When C_N in indium nitride (5.56% C doping) is calculated with DFT-PBE (remark: doubtful: the moment doesn't fit the electron count, so bands are partly filled on this k-mesh), the net spin moment of the cell is 0.799 μB and the largest spin moment on one atom is 0.186 μB.

When the (010) surface of Sb4SeTe5 in Cm (8.5 Å film) is calculated with PBE+D3(BJ), the calculated smallest direct gap is 0.864 eV.

We ran DFT-PBEsol on Mn_Co in tetragonal CoAl₆ in I4/mmm, No. 139 (substituted fraction x = 1/5) and found that its density of states within about 0.4 eV of the Fermi level is 0.468 states/eV per atom.

We ran PBEsol+D3(BJ) on tetragonal CsK in P4/mmm, No. 123 and found that its density of states within about 0.2 eV of the Fermi level is 0.922 states/eV per atom and its mean Fermi velocity is 4.777 10⁵ m/s.

We ran r²SCAN+D3(BJ) on monoclinic Hf₃SnSe₂S₆ in C2/m, No. 12 and found that its lattice constant a is 12.68 Å, its lattice constant b is 7.393 Å, its lattice constant c is 6.022 Å, its density is 5.908 g/cm³, its mean distance to the nearest neighbour is 2.565 Å and its β of the conventional cell is 90.62 °.

When neutral V_N in hexagonal molybdenum mononitride in P6₃/mmc, No. 194 (32-atom supercell) is calculated with DFT (LDA), the density of states within about 0.4 eV of the Fermi level is 0.431 states/eV per atom.

We ran MACE-MPA-0 (machine-learned potential) on the rhombohedral InScO₃ (112̄0) surface in R3c, No. 161 (thickness t = 8.1 Å) and found that its surface energy is 1.31 J/m².

When neutral Fe_Bi (site 1 of 2) in rhombohedral ScBi₂FeO₆ in R3, No. 146 (30-atom supercell) is calculated with DFT (LDA), the net spin moment of the cell is 20 μB and the largest spin moment on one atom is 4.094 μB.